Calculated properties

## Mn solute at the Σ13(431)[-111] symmetric tilt grain boundary of fcc Cu, substitutional solute on the Cu site, 1.02 atoms nm⁻²
PBEsol results
magnetic moment of the Mn solute: 3.83 μB